HSE06 (partly with r2SCAN force constants) + T-matrix and Boltzmann transport predicts that the $\mathrm{Cl_{C}}$ defect in C [Fd$\bar{3}$m, #227] (charge +2, 1 unpaired electron, no free-carrier scattering, 1e20 defects/cm³) (remark: the same calculation in r2SCAN missed its lab check on dopants that give free carriers; leaves out scattering by the defect's spin or reorientation; from a small supercell, whose images affect the defect strongly; the force constants are rough) has a mean inverse phonon lifetime at 4 THz from defect-induced force-constant changes alone of 0.91 ns⁻¹, a mean inverse phonon lifetime at 6 THz from defect-induced force-constant changes alone of 6.3 ns⁻¹, a mean inverse phonon lifetime at 8 THz from defect-induced force-constant changes alone of 44 ns⁻¹, a mean inverse phonon lifetime at 12 THz from defect-induced force-constant changes alone of 180 ns⁻¹, a mean inverse phonon lifetime at 16 THz from defect-induced force-constant changes alone of 150 ns⁻¹ and a mean inverse phonon lifetime at 24 THz from defect-induced force-constant changes alone of 110 ns⁻¹.
PBEsol (partly with r2SCAN force constants) + T-matrix and Boltzmann transport predicts that the $\mathrm{O_{i}}$ defect in zincblende BN (charge +1, 1 unpaired electron, no free-carrier scattering, 1e20 defects/cm³) (remark: the same calculation in r2SCAN missed its lab check on dopants that give free carriers; the defect's scattering is probably a little low; leaves out scattering by the defect's spin or reorientation; from a small supercell, whose images affect the defect strongly) has a mean inverse phonon lifetime at 3 THz from defect-induced force-constant changes alone of 0.11 ns⁻¹, a mean inverse phonon lifetime at 4 THz from defect-induced force-constant changes alone of 0.38 ns⁻¹, a mean inverse phonon lifetime at 6 THz from defect-induced force-constant changes alone of 2.5 ns⁻¹, a mean inverse phonon lifetime at 8 THz from defect-induced force-constant changes alone of 12 ns⁻¹, a mean inverse phonon lifetime at 12 THz from defect-induced force-constant changes alone of 96 ns⁻¹ and a mean inverse phonon lifetime at 16 THz from defect-induced force-constant changes alone of 81 ns⁻¹.
r2SCAN + T-matrix and Boltzmann transport gives the $\mathrm{Na_{Al}}$ defect in zincblende AlP [F$\bar{4}$3m, #216] (charge -2, no free-carrier scattering, 1e20 defects/cm³) (remark: this method missed its lab check on dopants that give free carriers; the defect's scattering is probably a little low) a mean inverse phonon lifetime at 1 THz from defect-induced force-constant changes alone of 0.29 ns⁻¹, a mean inverse phonon lifetime at 1.5 THz from defect-induced force-constant changes alone of 2.0 ns⁻¹, a mean inverse phonon lifetime at 2 THz from defect-induced force-constant changes alone of 16 ns⁻¹, a mean inverse phonon lifetime at 3 THz from defect-induced force-constant changes alone of 100 ns⁻¹, a mean inverse phonon lifetime at 4 THz from defect-induced force-constant changes alone of 120 ns⁻¹ and a mean inverse phonon lifetime at 6 THz from defect-induced force-constant changes alone of 93 ns⁻¹.
PBEsol (partly with r2SCAN force constants) + T-matrix and Boltzmann transport gives the $\mathrm{Nb_{C}}$ defect in 4H-SiC (4H polytype, quasi-cubic (k) C site, charge +2, 1 unpaired electron, Nb relaxed off the site, no free-carrier scattering, 1e20 defects/cm³) (remark: the same calculation in r2SCAN missed its lab check on dopants that give free carriers; the defect's scattering is probably a little low; leaves out scattering by the defect's spin or reorientation; from a small supercell, whose images affect the defect strongly) a mean inverse phonon lifetime at 2 THz from defect-induced force-constant changes alone of 0.41 ns⁻¹, a mean inverse phonon lifetime at 3 THz from defect-induced force-constant changes alone of 2.2 ns⁻¹, a mean inverse phonon lifetime at 4 THz from defect-induced force-constant changes alone of 8.0 ns⁻¹, a mean inverse phonon lifetime at 6 THz from defect-induced force-constant changes alone of 130 ns⁻¹, a mean inverse phonon lifetime at 8 THz from defect-induced force-constant changes alone of 200 ns⁻¹ and a mean inverse phonon lifetime at 12 THz from defect-induced force-constant changes alone of 220 ns⁻¹.
r2SCAN + T-matrix and Boltzmann transport predicts that the $\mathrm{Al_{In}}$ defect in cubic InAs [F$\bar{4}$3m, #216] (neutral, 1e20 defects/cm³) (remark: this method missed its lab check; the host's gap nearly or wholly closes in this functional) has a mean inverse phonon lifetime at 0.5 THz from defect-induced force-constant changes alone of 0.013 ns⁻¹, a mean inverse phonon lifetime at 1 THz from defect-induced force-constant changes alone of 0.46 ns⁻¹, a mean inverse phonon lifetime at 1.5 THz from defect-induced force-constant changes alone of 9.3 ns⁻¹ and a mean inverse phonon lifetime at 2 THz from defect-induced force-constant changes alone of 28 ns⁻¹.
HSE06 (partly with r2SCAN force constants) + T-matrix and Boltzmann transport predicts that the $\mathrm{O_{As}}$ defect in zincblende AlAs (charge -1, O relaxed off the site, no free-carrier scattering, 1e20 defects/cm³) (remark: the same calculation in r2SCAN missed its lab check on dopants that give free carriers; the defect's scattering is probably a little low) has a mean inverse phonon lifetime at 0.5 THz from defect-induced force-constant changes alone of 0.069 ns⁻¹, a mean inverse phonon lifetime at 1 THz from defect-induced force-constant changes alone of 1.4 ns⁻¹, a mean inverse phonon lifetime at 1.5 THz from defect-induced force-constant changes alone of 10 ns⁻¹, a mean inverse phonon lifetime at 2 THz from defect-induced force-constant changes alone of 51 ns⁻¹, a mean inverse phonon lifetime at 3 THz from defect-induced force-constant changes alone of 83 ns⁻¹ and a mean inverse phonon lifetime at 4 THz from defect-induced force-constant changes alone of 110 ns⁻¹.
HSE06 (partly with r2SCAN force constants) + T-matrix and Boltzmann transport gives As on Al's site in alpha-Al2O3 [R-3c] (charge +2, no free-carrier scattering, 1e20 defects/cm³) (remark: the same calculation in r2SCAN missed its lab check on dopants that give free carriers; the defect's scattering is probably a little low) a mean inverse phonon lifetime at 2 THz from defect-induced force-constant changes alone of 0.12 ns⁻¹, a mean inverse phonon lifetime at 3 THz from defect-induced force-constant changes alone of 0.66 ns⁻¹, a mean inverse phonon lifetime at 4 THz from defect-induced force-constant changes alone of 2.4 ns⁻¹, a mean inverse phonon lifetime at 6 THz from defect-induced force-constant changes alone of 23 ns⁻¹, a mean inverse phonon lifetime at 8 THz from defect-induced force-constant changes alone of 69 ns⁻¹ and a mean inverse phonon lifetime at 12 THz from defect-induced force-constant changes alone of 120 ns⁻¹.
HSE06 (partly with r2SCAN force constants) + T-matrix and Boltzmann transport gives the $\mathrm{Na_{In}}$ defect in bixbyite In$_2$O$_3$ (C2-symmetric In site, neutral, 1e20 defects/cm³) (remark: the same calculation in r2SCAN missed its lab check) a mean inverse phonon lifetime at 0.5 THz from defect-induced force-constant changes alone of 0.071 ns⁻¹, a mean inverse phonon lifetime at 1 THz from defect-induced force-constant changes alone of 1.2 ns⁻¹, a mean inverse phonon lifetime at 1.5 THz from defect-induced force-constant changes alone of 7.6 ns⁻¹, a mean inverse phonon lifetime at 2 THz from defect-induced force-constant changes alone of 34 ns⁻¹, a mean inverse phonon lifetime at 3 THz from defect-induced force-constant changes alone of 110 ns⁻¹ and a mean inverse phonon lifetime at 4 THz from defect-induced force-constant changes alone of 99 ns⁻¹.
HSE06 (partly with r2SCAN force constants) + T-matrix and Boltzmann transport gives the $\mathrm{Ni_{Zn}}$ defect in wurtzite ZnO [P6$_3$mc, #186] (charge +1, 3 unpaired electrons, no free-carrier scattering, 1e20 defects/cm³) (remark: the same calculation in r2SCAN missed its lab check on dopants that give free carriers; the defect's scattering is probably a little low; leaves out scattering by the defect's spin or reorientation; the longest shear waves are probably too slow) a mean inverse phonon lifetime at 0.5 THz from defect-induced force-constant changes alone of 0.0043 ns⁻¹ and a mean inverse phonon lifetime at 1 THz from defect-induced force-constant changes alone of 0.072 ns⁻¹.
PBEsol (partly with r2SCAN force constants) + T-matrix and Boltzmann transport predicts that the $\mathrm{B_{i}}$ defect in zincblende Ge$_{0.5}$Si$_{0.5}$ [F$\bar{4}$3m, #216] (ordered model, charge +1, no free-carrier scattering, 1e20 defects/cm³) (remark: the same calculation in r2SCAN missed its lab check on dopants that give free carriers; from a small supercell, whose images affect the defect strongly; the real, disordered material conducts heat much less well) has a mean inverse phonon lifetime at 0.5 THz from defect-induced force-constant changes alone of 0.0023 ns⁻¹, a mean inverse phonon lifetime at 1 THz from defect-induced force-constant changes alone of 0.055 ns⁻¹, a mean inverse phonon lifetime at 1.5 THz from defect-induced force-constant changes alone of 0.46 ns⁻¹, a mean inverse phonon lifetime at 2 THz from defect-induced force-constant changes alone of 4.6 ns⁻¹, a mean inverse phonon lifetime at 3 THz from defect-induced force-constant changes alone of 62 ns⁻¹ and a mean inverse phonon lifetime at 4 THz from defect-induced force-constant changes alone of 87 ns⁻¹.
PBEsol (partly with r2SCAN force constants) + T-matrix and Boltzmann transport gives the $\mathrm{Sn_{Hf}}$ defect in monoclinic HfO$_2$ (neutral, 1e20 defects/cm³) (remark: the same calculation in r2SCAN missed its lab check; the host's anharmonic force constants fit less well than usual) a mean inverse phonon lifetime at 1.5 THz from defect-induced force-constant changes alone of 0.96 ns⁻¹, a mean inverse phonon lifetime at 2 THz from defect-induced force-constant changes alone of 3.8 ns⁻¹, a mean inverse phonon lifetime at 3 THz from defect-induced force-constant changes alone of 13 ns⁻¹, a mean inverse phonon lifetime at 4 THz from defect-induced force-constant changes alone of 11 ns⁻¹, a mean inverse phonon lifetime at 6 THz from defect-induced force-constant changes alone of 10 ns⁻¹ and a mean inverse phonon lifetime at 8 THz from defect-induced force-constant changes alone of 22 ns⁻¹.
r2SCAN + T-matrix and Boltzmann transport gives Be on Si's site in beta-Si3N4 [P63/m] (charge -2, no free-carrier scattering, 1e20 defects/cm³) (remark: this method missed its lab check on dopants that give free carriers; the defect's scattering is probably a little low; the change in the bonds probably reaches beyond the atoms calculated; this method makes the pure crystal's conductivity far too high) a mean inverse phonon lifetime at 2 THz from defect-induced force-constant changes alone of 0.097 ns⁻¹, a mean inverse phonon lifetime at 3 THz from defect-induced force-constant changes alone of 1.2 ns⁻¹, a mean inverse phonon lifetime at 4 THz from defect-induced force-constant changes alone of 1.9 ns⁻¹, a mean inverse phonon lifetime at 6 THz from defect-induced force-constant changes alone of 26 ns⁻¹, a mean inverse phonon lifetime at 8 THz from defect-induced force-constant changes alone of 66 ns⁻¹ and a mean inverse phonon lifetime at 12 THz from defect-induced force-constant changes alone of 120 ns⁻¹.